Simulation summary

| Formula | Symmetry | Theory | Volume [Å3/atom] |
|---|---|---|---|
| Mg8Zn7GeSi16As32 | I-4, No. 82 | HSEsol | 22.2 |
| CsYSe2 | R-3m, No. 166 | r2SCAN+rVV10 | 32.0 |
| CuF | Fm-3m | DFT (r2SCAN) | 11.3 |
| Rb2Al2Sb2O7 | P-3m1, No. 164 | DFT (r2SCAN) | 18.1 |
| Sc4Ti3O12 | P-1, No. 2 | HSEsol | 10.4 |
| LuPaTc2 | Fm-3m, No. 225 | DFT (r2SCAN) | 19.3 |
| AgMn4O8 | I4/m | DFT (r2SCAN) | 10.3 |
| Cu16Cd7NiSn8S32 | Fmm2, No. 42 | r2SCANh | 21.0 |
| CuZn2GaTe4 | I-4 | r2SCAN+rVV10 | 27.5 |
| Cu2MoSe4 | I-42m, No. 121 | r2SCAN+D4 | 23.4 |
| BaCoTeO6 | P312 | r2SCAN+U | 14.4 |
| Rb8Na | I4/mmm, No. 139 | r2SCAN+rVV10 | 84.7 |
| Ti47ReIn16 | Cm, No. 8 | DFT (r2SCAN) | 18.2 |
| MnGa4 | Im-3m | DFT (r2SCAN) | 17.3 |
| Y2ZrN | Immm, No. 71 | DFT (r2SCAN) | 22.4 |
| YPd | Cmcm, No. 63 | DFT (r2SCAN) | 22.3 |